1. orthorhombic Ru2Ni3Al2Si3 (Amm2, #38): vdW-DF3-opt2 (remark: doubtful: the cell and its end members may not have kept one structure) ΔH_mix relative to Ru2Ni3Al5 (Cmmm) and Ru2Ni3Si5 (Cmmm) -55.51 meV per atom